| Formula | Space group | System | Method | Remark | Result | lab value |
|---|---|---|---|---|---|---|
| GeIKO₆ | P312 | - | DFT (r2SCAN) | - | minimum optical phonon frequency ω_min at the Γ point (imaginary modes negative) 108.2 cm^-1; mean clamped-ion dielectric constant 2.897; directionally averaged long-wavelength refractive index 1.702; birefringence Δn (ne − no) -0.252 | - |
| AgGeLaSr | F4̄3m | - | LAK | - | formation energy per atom -0.49 eV per atom | - |
| AlGaNi₂ | Fm3̄m | - | DFT (PBEsol) | without LO-TO splitting | ω_max(Γ) 312 cm^-1 | - |
| AuSn₂ | R3̄m | - | RPA@r2SCAN | - | formation energy per atom -0.03 eV per atom | AuSn2 (Pbca): formation enthalpy -10.14 kcal/mol, or -0.1466 eV/atom (298.15 K) |
| CaSe₄Sr | P2/c | - | HSEsol | - | computed minimum vertical band gap 2.231 eV; hole effective mass (harmonic mean over directions) 0.488 m₀; polycrystalline shear modulus in the Voigt-Reuss-Hill approximation 16.06 GPa; isotropic Young's modulus in the Voigt–Reuss–Hill (VRH) scheme 42.75 GPa; Hill-averaged Poisson ratio 0.331; polycrystalline longitudinal sound velocity 3.786 km/s | - |
| In₄SSe₂Te | Cm | -3% isotropic strain within the (100) plane | HSE06+D3(BJ) | - | cell volume per atom 27.7 Å³/atom | - |
| CuIn₃Pd₂Y₃ | P6̄ | - | DFT (r2SCAN) | - | computed VBM–CBM gap 0.00 eV | - |
| Li2Ga2S3Se | C2 | +4.5% shear strain between [001] and [010] | hybrid DFT (HSE06) | - | computed minimum vertical band gap 3.903 eV | - |
| Ge₂HfO₈Sn | P2/m | - | DFT (PBEsol) | - | formation energy per atom -2.13 eV per atom | - |
| Pd₃Pt | Cmmm | - | DFT (r2SCAN) | - | cell volume per atom 15.0 Å³/atom | - |
| CaH₂Pd | R3̄m | - | DFT (PBEsol) | - | formation energy per atom -0.49 eV per atom | - |
| BaInSb | P3m1 | - | PET-MAD-S 1.6 (machine-learned potential) | - | cell volume per atom 36.3 Å³/atom | - |
| AlGaN₄Sc₂ | P2/m | +1% [100] uniaxial strain | DFT (PBEsol) | - | energy difference ΔE with respect to the unstrained lattice 0.956 meV atom⁻¹; uniaxial normal stress (compression negative) 3.250 GPa | - |
| AuBiSn | F4̄3m | - | PET-OMAD-S (machine-learned potential) | - | formation energy per atom -0.07 eV per atom | - |
| BaTeSe2 | P4mm | +2% biaxial strain in the (001) plane, other dimensions held | DFT (PBEsol) | - | energy difference ΔE with respect to the unstrained lattice 10.81 meV atom⁻¹; mean in-plane stress (negative in compression) 2.720 GPa | - |
| Mg₄PbSe₅ | Imm2 | - | DFT (PBEsol) | - | Debye temperature from elastic constants 137.8 K | - |
| CHf₃N₃Ta | Pmmm | - | hybrid DFT (HSE06) | - | Debye temperature from elastic constants 526.0 K | - |
| Ga₂InLuN₄ | I4̄ | - | mBEEF | - | effective mass of electrons 0.21 m₀ | - |
| PtS₃Se₃Ta₂ | P3m1 | - | DFT (r2SCAN) | - | computed VBM–CBM gap 0.00 eV | - |
| BaO₆S₂ | R3 | - | SCAN+rVV10 | - | effective mass of electrons 0.82 m₀ | - |
| Mo₂Nb | Cmcm | - | DFT (r2SCAN) | - | longest Nb bond length in the first coordination shell 2.813 angstrom | - |
| Mg₂O₇V₂ | C2/m | - | DFT-LDA | - | hole effective mass (harmonic mean over directions) 1.927 m₀ | - |
| half-Heusler GeIrNb | - | - | hybrid DFT (HSE06) | - | computed VBM–CBM gap 1.34 eV | - |
| MgTe | P3̄m1 | - | r2SCAN+D3(BJ) | - | theoretical density 3.850 g/cm³; avg. NN distance rNN 2.777 angstrom; cell parameter a 4.641 angstrom; lattice constant c 7.026 angstrom; average nearest-neighbor distance at the 7-coordinate Mg site 3.077 angstrom | MgTe (wurtzite, P63mc): density 3.85 g/cm³ |